Simulation summary

According to HSE12s, monoclinic Nb$_{6}$Cr in C2/m, No. 12 (+1% uniaxial strain along [100]) has an average volume per atom of 17.0 Å³ per atom.

At the r²SCAN+rVV10 level, hexagonal Ru$_{5}$Ni in P$\bar{6}$m2, No. 187 (+3.6% uniaxial strain along [1-100]) shows a density of electronic states g(E) within roughly 0.2 eV on either side of the Fermi level of 0.913 states/eV per atom, an E$_{strained}$ − E$_{unstrained}$ of 22.65 meV/atom and a σ (uniaxial, tension positive) of 15.22 GPa.

At the HSE12 level, tetragonal Pb$_{3}$Si$_{5}$ in I$\bar{4}$2m, No. 121 (remark: doubtful) shows a calculated band-gap energy of 0.53 eV.

At the r²SCAN+rVV10 level, tetragonal TlCuSe in P4/nmm, No. 129 shows an average volume per atom of 22.3 Å³ per atom.

According to DFT (r2SCAN), tetragonal K$_{2}$HgSiS$_{4}$ in I$\bar{4}$2m, No. 121 (remark: without LO-TO splitting) has a highest-frequency Γ mode without LO–TO splitting of 520 cm^-1.

According to PET-OMAD-S (machine-learned potential), orthorhombic Y$_{2}$CuGe in Amm2, No. 38 has an isotropic shear modulus μ (Hill approximation) of 39.06 GPa, an aggregate Young's modulus Y (VRH) of 99.34 GPa, a Poisson's ratio (Voigt–Reuss–Hill average) of 0.272, a longitudinal wave speed c$_{L}$ in a polycrystal of 4.560 km/s, a transverse wave speed c$_{T}$ in a polycrystalline solid of 2.553 km/s and a Debye temperature (elastic) of 303.1 K.

At the DFT (PBEsol) level, triclinic Au$_{2}$Al$_{2}$S$_{2}$TeSe in P1, No. 1 shows a harmonic average of the effective mass of holes over crystal directions of 0.412 mₑ, an isotropic shear modulus μ (Hill approximation) of 16.01 GPa, an aggregate Young's modulus Y (VRH) of 39.86 GPa, a Poisson's ratio (Voigt–Reuss–Hill average) of 0.245 and a longitudinal wave speed c$_{L}$ in a polycrystal of 2.717 km/s.

At the SevenNet-0 (machine-learned potential) level, cubic CuAl$_{3}$ in Pm$\bar{3}$n, No. 223 shows a heat of formation of 0.03 eV/atom.

At the DFT (r2SCAN) level, trigonal SrLaAu$_{2}$P$_{2}$ in P$\bar{3}$m1, No. 164 shows a lowest q = 0 optical phonon frequency ν$_{opt}$ (minus sign if imaginary) of 65.34 cm^-1.

According to SevenNet-l3i5 (machine-learned potential), cubic MnAl in Pm$\bar{3}$m, No. 221 (+1% biaxial strain in the (111) plane) has an average volume per atom of 13.0 Å³ per atom.

At the DFT (PBEsol) level, cubic AlVO$_{4}$ in F$\bar{4}$3m, No. 216 (-2% biaxial strain in the (001) plane) (remark: without LO-TO splitting) shows a highest-frequency Γ mode without LO–TO splitting of 1030 cm^-1.

At the DFT (r2SCAN) level, Mo3Cr5 in P4/mmm shows an average volume per atom of 13.0 Å³ per atom.

According to DFT (r2SCAN), PNSe in P32 (remark: doubtful) has a harmonic average of the effective mass of holes over crystal directions of 0.874 mₑ.

According to DFT (PBEsol), triclinic Hg$_{2}$Zn$_{3}$CdSe$_{6}$ in P1, No. 1 has a compression modulus of 58 GPa.

At the hybrid DFT (HSE06) level, tetragonal Ta$_{3}$TiCN$_{3}$ in P4mm, No. 99 shows a density of electronic states g(E) within roughly 0.2 eV on either side of the Fermi level of 0.316 states/eV per atom.

According to DFT (PBEsol), tetragonal GaAl$_{4}$As$_{4}$P in I$\bar{4}$m2, No. 119 has a static dielectric constant κ of 12.0.

According to DFT (r2SCAN), orthorhombic Ta$_{2}$WB$_{4}$ in Immm, No. 71 has a density of electronic states g(E) within roughly 0.2 eV on either side of the Fermi level of 0.292 states/eV per atom.

According to SevenNet-l3i5 (machine-learned potential), orthorhombic Y$_{2}$Mn$_{4}$SnSi$_{3}$ in Amm2, No. 38 has an average volume per atom of 16.8 Å³ per atom.

According to DFT (r2SCAN), orthorhombic Y$_{3}$SbS$_{2}$ in Immm, No. 71 has a lowest q = 0 optical phonon frequency ν$_{opt}$ (minus sign if imaginary) of 74.59 cm^-1.

According to hybrid DFT (HSE06), tetragonal MgTi$_{2}$Pd$_{3}$ in P4/mmm, No. 123 has an average volume per atom of 15.5 Å³ per atom.

At the DFT (r2SCAN) level, B3 MgSe shows a lattice parameter a of 5.939 Å, a density of 3.275 g cm⁻³, an average nearest-neighbor distance ⟨d$_{NN}$⟩ of 2.572 Å and a shortest interatomic distance involving Mg of 2.572 Å. Experiment gives MgSe (halite type, Fm-3m) a density of 4.27 g/cm³.

At the hybrid DFT (HSE06) level, tetragonal Cd$_{2}$Zn$_{3}$S$_{4}$Se in I$\bar{4}$m2, No. 119 shows an electron effective mass of 0.17 mₑ.

According to vdW-DF3-opt1, CaBe2P2 in P-3m1 has a calculated band-gap energy of 0.71 eV.

At the rVV10 level, trigonal Re$_{2}$S$_{2}$SeTe in P3m1, No. 156 (remark: without LO-TO splitting) shows a highest-frequency Γ mode without LO–TO splitting of 366 cm^-1.